Simulation summary

[ωB97M-V/SMD//B3LYP-D4 with no outer waters] aqueous [In(C3H4N2)3(H2O)3]³⁺ ion, octahedral, singlet, ligand bound by 3 ring N, protonated at ring N ×3; ligand, in any protonation state: imidazole: In partial atomic charge (IAO) = 1.55 e, mean intrinsic atomic orbital charge per imidazole ligand = 0.31 e, average intrinsic atomic orbital (IAO) charge per coordinated water molecule = 0.18 e, maximum hydrogen IAO charge = 0.441 e